Relaxed structures from a DFT study of one Re atom on free-standing monolayer 1H-MoSe2 with two Se vacancies, one in each face and as close as they can be

They can include metastable forms and reference structures, such as a clean host or a free molecule. Learned potentials proposed many of the starting structures, and made any amorphous part.

A slab (Mo27ReSe52, net moment 3 μB), relaxed in r2SCAN+rVV10:
80
Lattice="14.8664 8.5831 0 -14.8664 8.5831 0 0 0 17" pbc="T T F"
Se 1.616 2.885 6.789
Se 4.947 2.88 6.834
Se -6.614 5.741 6.846
Se -3.297 5.732 6.841
Se 6.612 5.75 6.829
Se 3.305 5.755 6.826
Se -11.628 8.601 6.847
Se -8.276 8.601 6.838
Se -4.962 8.595 6.833
Se -1.654 8.6 6.829
Se 1.657 8.614 6.828
Se 4.961 8.618 6.833
Se 8.273 8.607 6.842
Se -6.611 11.459 6.828
Se -3.311 11.461 6.826
Se -0.001 11.477 6.834
Se 3.299 11.485 6.838
Se 6.607 11.475 6.846
Se -1.671 14.359 6.79
Se 1.624 14.387 6.847
Se -1.596 2.844 6.853
Se -4.93 2.869 6.861
Se 0.004 5.748 6.851
Se 9.911 5.74 6.851
Se -9.929 5.756 6.867
Se 11.624 8.577 6.853
Mo -6.603 3.835 8.503
Mo -3.273 3.838 8.506
Mo 3.299 3.85 8.481
Mo 6.607 3.838 8.484
Mo 0.036 3.859 8.526
Mo -11.575 6.706 8.535
Mo -8.267 6.703 8.509
Mo -4.954 6.693 8.497
Mo -1.652 6.702 8.499
Mo 1.66 6.713 8.493
Mo 4.957 6.705 8.485
Mo 8.256 6.697 8.499
Mo 9.926 9.534 8.506
Mo -9.924 9.561 8.495
Mo -6.617 9.554 8.49
Mo -3.308 9.555 8.486
Mo -0.001 9.56 8.484
Mo 3.304 9.571 8.49
Mo 6.612 9.562 8.497
Mo -4.963 12.407 8.493
Mo -1.665 12.419 8.481
Mo 1.645 12.431 8.495
Mo 4.948 12.426 8.509
Mo -3.305 15.241 8.526
Mo -1.692 0.998 8.589
Mo 1.692 1.085 8.551
Mo -0.073 15.193 8.551
Re -14.821 8.58 9.885
Se -4.941 2.876 10.15
Se 4.956 2.896 10.138
Se 6.601 5.744 10.147
Se 3.313 5.755 10.145
Se -4.959 8.604 10.146
Se -1.654 8.612 10.147
Se 1.654 8.617 10.147
Se 4.955 8.61 10.146
Se -6.616 11.459 10.147
Se -3.308 11.454 10.145
Se -0.01 11.461 10.138
Se -1.619 2.896 10.21
Se 1.672 2.925 10.211
Se -9.91 5.745 10.176
Se -6.605 5.744 10.159
Se -3.301 5.746 10.16
Se 9.888 5.719 10.166
Se 0.011 5.778 10.166
Se -11.582 8.624 10.198
Se -8.268 8.616 10.158
Se 8.259 8.603 10.16
Se 11.568 8.572 10.21
Se 3.291 11.47 10.158
Se 6.609 11.466 10.159
Se -1.677 14.292 10.211
Se 1.627 14.336 10.198

A slab (Mo27ReSe52, net moment 3 μB), relaxed in r2SCAN+rVV10:
80
Lattice="14.8664 8.5831 0 -14.8664 8.5831 0 0 0 17" pbc="T T F"
Se -1.633 3.009 6.733
Se 1.789 14.248 6.733
Se -3.321 5.794 6.847
Se 3.357 11.394 6.846
Se 4.898 2.828 6.924
Se -4.951 2.871 6.856
Se -9.89 5.719 6.884
Se -6.613 5.745 6.866
Se 0.007 5.742 6.884
Se 3.285 5.668 6.898
Se 6.612 5.703 6.902
Se 9.93 5.734 6.896
Se 4.984 8.541 6.879
Se -8.315 8.595 6.898
Se -4.979 8.629 6.879
Se -1.659 8.611 6.862
Se 1.668 8.568 6.866
Se 8.298 8.576 6.887
Se 11.65 8.609 6.887
Se 0.01 11.444 6.856
Se 6.628 11.425 6.862
Se -6.622 11.458 6.902
Se -3.291 11.481 6.887
Se -1.587 14.369 6.887
Se 1.543 2.723 6.964
Se -11.737 8.559 6.964
Mo -1.652 1.217 8.472
Mo -6.6 3.826 8.515
Mo -0.065 3.841 8.549
Mo -3.303 3.882 8.483
Mo 4.951 6.645 8.549
Mo -8.256 6.679 8.54
Mo -4.966 6.712 8.522
Mo -1.661 6.712 8.521
Mo 1.656 6.677 8.54
Mo -6.637 9.549 8.549
Mo 0.013 9.538 8.515
Mo 3.33 9.51 8.522
Mo 6.635 9.522 8.533
Mo -3.303 9.569 8.533
Mo 9.954 9.559 8.525
Mo -1.611 12.424 8.525
Mo 1.71 12.366 8.482
Mo 4.982 12.373 8.521
Mo 0.228 15.128 8.472
Mo 3.294 15.191 8.549
Mo 3.237 3.773 8.572
Mo 6.584 3.802 8.562
Mo 8.279 6.674 8.557
Mo 11.564 6.677 8.569
Mo -9.981 9.5 8.572
Mo -4.948 12.416 8.557
Mo 1.491 0.861 8.732
Re 14.437 8.336 9.86
Se 4.91 2.835 10.214
Se -4.939 2.897 10.156
Se -1.696 2.957 10.217
Se -6.598 5.73 10.184
Se 3.284 5.7 10.209
Se 6.607 5.715 10.21
Se 9.921 5.728 10.233
Se -3.317 5.765 10.173
Se -0.016 5.762 10.194
Se -8.289 8.578 10.209
Se -4.962 8.61 10.189
Se -1.648 8.61 10.182
Se 1.663 8.588 10.184
Se 4.975 8.565 10.189
Se 8.304 8.599 10.193
Se 11.683 8.646 10.207
Se -6.614 11.448 10.21
Se 0.039 11.441 10.156
Se 3.333 11.412 10.172
Se 6.632 11.435 10.181
Se -3.268 11.476 10.193
Se 1.713 14.219 10.217
Se 4.981 14.272 10.194
Se -1.538 14.378 10.207
Se 1.561 2.821 10.267
Se -11.643 8.525 10.267

A slab (Mo27ReSe52, net moment 3 μB), relaxed in r2SCAN+rVV10:
80
Lattice="14.8664 8.5831 0 -14.8664 8.5831 0 0 0 17" pbc="T T F"
Se -11.45 8.488 6.734
Se 11.437 8.488 6.733
Se -8.194 8.557 6.848
Se 8.181 8.556 6.846
Se -1.637 2.769 6.887
Se 1.624 2.768 6.888
Se -6.586 5.71 6.863
Se -3.285 5.689 6.888
Se -0.007 5.694 6.898
Se 3.271 5.687 6.887
Se 6.572 5.709 6.863
Se -4.911 8.576 6.88
Se -1.64 8.584 6.903
Se 1.626 8.584 6.903
Se 4.897 8.575 6.878
Se -9.911 11.43 6.858
Se -6.592 11.433 6.867
Se 6.579 11.433 6.865
Se 9.898 11.431 6.856
Se -3.272 11.483 6.899
Se -0.007 11.507 6.924
Se 3.259 11.482 6.897
Se -4.976 14.284 6.884
Se 4.963 14.284 6.884
Se -1.593 14.465 6.964
Se 1.58 14.465 6.964
Mo -3.309 3.762 8.525
Mo 3.295 3.761 8.526
Mo -11.514 6.714 8.55
Mo -8.23 6.661 8.522
Mo -4.935 6.655 8.534
Mo 4.922 6.655 8.533
Mo 8.217 6.661 8.521
Mo 11.501 6.714 8.549
Mo -12.991 9.401 8.473
Mo 12.978 9.401 8.472
Mo -9.859 9.497 8.484
Mo -6.577 9.523 8.524
Mo 6.564 9.523 8.522
Mo 9.846 9.498 8.482
Mo -3.285 9.552 8.55
Mo 3.272 9.552 8.548
Mo -8.26 12.381 8.517
Mo -4.961 12.389 8.541
Mo 4.948 12.389 8.54
Mo 8.246 12.381 8.515
Mo -0.007 3.808 8.57
Mo -1.647 6.655 8.558
Mo 1.634 6.655 8.558
Mo -0.007 9.559 8.562
Mo -1.656 12.473 8.572
Mo 1.643 12.472 8.571
Mo -0.006 15.44 8.733
Re -0.007 0.491 9.859
Se -1.654 2.721 10.207
Se 1.639 2.722 10.208
Se -9.875 5.711 10.194
Se -6.593 5.7 10.182
Se -3.302 5.671 10.194
Se -0.007 5.705 10.234
Se 3.288 5.671 10.194
Se 6.58 5.701 10.182
Se 9.862 5.712 10.194
Se -11.463 8.568 10.219
Se -8.221 8.569 10.174
Se -4.935 8.571 10.191
Se -1.652 8.583 10.211
Se 1.639 8.583 10.21
Se 4.922 8.571 10.189
Se 8.208 8.569 10.173
Se 11.45 8.569 10.217
Se -9.895 11.407 10.158
Se -6.612 11.428 10.186
Se 6.599 11.428 10.184
Se 9.881 11.407 10.156
Se -3.3 11.468 10.21
Se -0.006 11.493 10.213
Se 3.287 11.467 10.209
Se -1.669 14.399 10.267
Se 1.656 14.399 10.267

A slab (Mo27ReSe52, net moment 3 μB), relaxed in r2SCAN+rVV10:
80
Lattice="14.8664 8.5831 0 -14.8664 8.5831 0 0 0 17" pbc="T T F"
Se -1.669 14.398 6.732
Se 1.656 14.398 6.732
Se -1.654 2.721 6.793
Se 1.64 2.721 6.794
Se -9.876 5.712 6.806
Se -6.594 5.701 6.817
Se -3.302 5.671 6.805
Se -0.006 5.704 6.767
Se 3.288 5.672 6.805
Se 6.58 5.701 6.817
Se 9.862 5.712 6.805
Se -11.464 8.568 6.783
Se -8.223 8.569 6.826
Se -4.936 8.572 6.809
Se -1.652 8.582 6.788
Se 1.639 8.582 6.789
Se 4.923 8.572 6.81
Se 8.209 8.569 6.827
Se 11.451 8.569 6.783
Se -9.895 11.407 6.843
Se -6.612 11.429 6.814
Se 6.599 11.428 6.815
Se 9.882 11.407 6.844
Se -3.301 11.467 6.789
Se -0.006 11.492 6.786
Se 3.287 11.467 6.79
Re -0.006 0.491 7.142
Mo -0.006 15.439 8.266
Mo -0.007 3.806 8.431
Mo -1.647 6.655 8.441
Mo 1.634 6.655 8.442
Mo -3.285 9.552 8.45
Mo -0.007 9.559 8.437
Mo -1.656 12.472 8.427
Mo 1.643 12.472 8.428
Mo -3.308 3.763 8.475
Mo 3.295 3.763 8.475
Mo -11.515 6.714 8.451
Mo -8.23 6.661 8.478
Mo -4.935 6.655 8.466
Mo 4.922 6.655 8.466
Mo 8.217 6.661 8.478
Mo 11.501 6.714 8.451
Mo -12.99 9.401 8.53
Mo 12.978 9.401 8.529
Mo -9.86 9.498 8.517
Mo -6.578 9.524 8.476
Mo 6.564 9.523 8.477
Mo 9.846 9.497 8.517
Mo 3.272 9.552 8.451
Mo -8.26 12.382 8.484
Mo -4.961 12.389 8.458
Mo 4.948 12.389 8.459
Mo 8.246 12.382 8.484
Se -1.593 14.463 10.035
Se 1.579 14.464 10.036
Se -1.638 2.769 10.113
Se 1.624 2.769 10.114
Se -6.586 5.71 10.137
Se -3.285 5.689 10.112
Se -0.007 5.694 10.102
Se 3.271 5.689 10.113
Se 6.572 5.71 10.137
Se -4.911 8.576 10.12
Se -1.639 8.584 10.096
Se 1.626 8.584 10.097
Se 4.897 8.576 10.121
Se -9.911 11.431 10.143
Se -6.592 11.433 10.133
Se 6.579 11.433 10.134
Se 9.898 11.431 10.143
Se -3.273 11.482 10.101
Se -0.007 11.506 10.075
Se 3.259 11.482 10.102
Se -4.976 14.284 10.115
Se 4.963 14.284 10.116
Se -8.195 8.557 10.153
Se 8.181 8.557 10.153
Se -11.45 8.488 10.268
Se 11.437 8.488 10.267
